First-principles data

crystal	symmetry	system	functional	remark	result
Zr3Sc3Ru2Au4	I4/mmm	-	MACE-MPA-0 (machine-learned potential)	-	volume 19.1 Å³/atom
half-Heusler ScPtSb	F-43m	-1% biaxial strain in the (110) plane	SCAN+rVV10	-	energy relative to the unstrained cell 3.622 meV/atom; mean in-plane stress, positive in tension -2.546 GPa
Rb2WO2F4	C2/m	-	r²SCAN+D3(BJ)	-	static dielectric constant 8.9
AgMg2GaS4	I-42m	-	PET-OMat-S (machine-learned potential)	-	elastic constant C44 26.78 GPa; Poisson's ratio (Hill average) 0.351; longitudinal speed of sound in a polycrystal 5.010 km/s; transverse speed of sound in a polycrystal 2.399 km/s; elastic Debye temperature 284.1 K
KTlGeCl5Br	Imm2	-	rev-vdW-DF2	doubtful	hole mass (harmonic mean over directions) 1.186 m_e
CsLiCdS2	P3m1	-	GGA-PBEsol	-	lowest optical phonon at the zone centre (negative if imaginary) 54.84 cm⁻¹; mean electronic relative permittivity 4.864; long-wavelength refractive index (mean over directions) 2.205
RbK3Zn2Se4	Cm	-	GGA-PBEsol	-	theoretical band gap 2.16 eV
Sc6In3PN2	C2/m	-	r²SCAN+D3(BJ)	-	volume 18.3 Å³/atom